| compound | theory | remark | E_th (thermochemical, 0 K) [eV] |
|---|---|---|---|
| gas-phase dissociative electron attachment e⁻ + SiMe3Et → SiMe3⁻ + C2H5 | B2GP-PLYP-D3(BJ)//ωB97X-D3(BJ) | not checked against measurements | 2.91 |
| gas-phase dipolar dissociation e⁻ + WH → W⁺ + H⁻ + e⁻ | PBE0-D3(BJ)//ωB97X-D3(BJ) | not checked against measurements; includes a large, rough spin-orbit shift | 9.98 |
| SnOI⁻ + I dissociation channel of electron attachment to an isolated SnOI₂ molecule | ωB97M-V//ωB97X-D3(BJ) | not checked against measurements | -1.66 |
| gas-phase dissociative ionization e⁻ + GaEtCl → GaEt⁺ + Cl + 2 e⁻ | ωB97M-V//ωB97X-D3(BJ) | not checked against measurements | 10.37 |